Simulation summary

1. CrPd6Zn (No. 47), Hg_Zn, 1 in 4: DFT (PBEsol) density of states N(E) averaged over approximately E_F ± 0.4 eV 0.997 states/eV per atom, net magnetic moment of the simulation cell (spin only) 0.000 μB, largest single-site spin moment (m_max) 2.755 μB
2. NbWMo2C2 (P21), neutral Mo vacancy (site 1 of 2), 24-atom cell, from the pure elements: r2SCAN meta-GGA E_form 3.0 eV
3. ordered Ta0.8Nb0.2W (101) surface (No. 123), 9.4 Å film: SG4 vacuum work function 3.9 eV
4. Cs2AgAuCl2Br4 (No. 139), S_Cl, 1 in 8: r²SCAN+D4 net magnetic moment of the simulation cell (spin only) 1 μB, largest single-site spin moment (m_max) 0.628 μB
5. TiAgAl3 (P3m1): DFT (PBEsol) average volume per atom 18 Å³ per atom
6. InSb3S2Te4 (No. 1), ultrathin sheet, 2 layers: r²SCAN+D3(BJ) (remark: doubtful) electron affinity (EA) 4.9 eV
7. BaCaZnS3 (No. 63), Hg_Zn, 1 in 6: PET-OMat-S (machine-learned potential) ΔE_sub 1.5 eV
8. Mn2Zn5 (C2/c), (110) surface, 8.6 Å film: r²SCAN+rVV10 (remark: not the ground state; doubtful: it includes the strain energy of another functional's geometry) surface energy 1.5 J m⁻²
9. Sr2AuGa4Ge3 (No. 115), Ag_Au, 1 in 4: DFT (PBEsol) density of states N(E) averaged over approximately E_F ± 0.4 eV 0.318 states/eV per atom
10. AgNi2GaF8 (No. 65), neutral Ag_Ni, 24-atom cell, from the pure elements: r2SCAN meta-GGA E_form 2.2 eV
11. MnV2O4 (I41/amd), Pb substituting for V, 1 in 8: r²SCAN-L (remark: not the ground state) spin polarization near E_F 97.91 %, net magnetic moment of the simulation cell (spin only) 33 μB, largest single-site spin moment (m_max) 4.416 μB
12. Y2SiSe (No. 166): PET-OMat-S (machine-learned potential) elastic constant C44 56.44 GPa, Hill-averaged Poisson ratio 0.244, aggregate compressional wave velocity V_P 4.963 km/s, polycrystalline shear wave velocity 2.889 km/s, elastic Debye temperature θ_D 327.3 K
13. PtCu3Zn (001) surface (No. 12), 16.5 Å film: PET-MAD-S 1.6 (machine-learned potential) surface energy 1.5 J m⁻²
14. La4Co2PdAuC2 (I4/mmm): DFT (PBEsol) (remark: doubtful: the cell and its end members may not have kept one structure) formation energy referenced to the P4/mmm phases of La2CoPdC and La2CoAuC -0.092 meV per atom
15. NiMn2Te4 (I41/amd): M06-SX (remark: doubtful) largest single-site spin moment (m_max) 4.054 μB
16. Ta5Rh4Pt (P4/mmm): MACE-MPA-0 (machine-learned potential) (remark: without LO-TO splitting) highest phonon wavenumber at q = 0 (without LO–TO splitting) 173 cm-1
17. MgHgBeS3 (P3m1), (11-20) surface, 7.7 Å film: DFT (PBEsol) computed bandgap 2.0 eV
18. HfCo4Ag (F-43m), Rh substituting for Co, 1 in 16: AM05 density of states N(E) averaged over approximately E_F ± 0.4 eV 1.238 states/eV per atom, spin polarization near E_F -60.84 %, largest single-site spin moment (m_max) 1.364 μB
19. TiNbAu (P4/nmm), (100) surface, 8.3 Å film: r²SCAN+SOC (remark: doubtful: it includes the strain energy of another functional's geometry) surface energy 2.1 J m⁻²
20. LaRhGeO (101) surface (No. 129), 11.1 Å film: MS0 density of states N(E) averaged over approximately E_F ± 0.2 eV 0.189 states/eV per atom
21. Ga5Al2PAs6 (No. 119), Sn_As (site 2 of 3), 1 in 12: SOGGA computed largest gap near E_F 0.359 eV, computed HOMO-LUMO gap 0.000 eV
22. CsLi2BiBr6 (R-3), (11-20) surface, 6.9 Å film: r²SCAN+rVV10 ionization potential 6.9 eV
23. HfTa2N (P4/nmm): r2SCAN meta-GGA average volume per atom 15 Å³ per atom
24. KAuBr3 (100) surface (No. 12), 21.5 Å film: r2SCAN meta-GGA electron affinity (EA) 5.0 eV
25. ordered GaSe0.75S0.25 (No. 12), ultrathin sheet, 1 layer: r²SCAN+D3(BJ) (remark: doubtful) electron affinity (EA) 3.6 eV
26. La2Cu3PtGe4 (No. 115), neutral Vac_La, 30-atom cell: HSE12s density of states N(E) averaged over approximately E_F ± 0.4 eV 0.391 states/eV per atom
27. LaAl2Si2 (No. 139), neutral Si_Al, 45-atom cell: HSE06 hybrid DFT density of states N(E) averaged over approximately E_F ± 0.4 eV 0.436 states/eV per atom
28. FeIrB (Fdd2), (010) surface, 9.7 Å film: MACE-MPA-0 (machine-learned potential) surface energy 1.9 J m⁻²
29. La2Cu4GeSb3 (No. 115): rev-vdW-DF2 density of states N(E) averaged over approximately E_F ± 0.4 eV 0.234 states/eV per atom
30. InAu2Sb (No. 187): r²SCAN-L density of states N(E) averaged over approximately E_F ± 0.4 eV 0.366 states/eV per atom
31. FeCoNi2Pt4 (No. 139): PBEsol+DMFT highest long-lived on-site d-electron moment in the paramagnetic (PM) phase 2.942 μB, max. instantaneous d moment 3.099 μB
32. As2SSe2 (No. 166): TM (remark: doubtful) hole effective mass (harmonic mean over directions) 0.371 m_e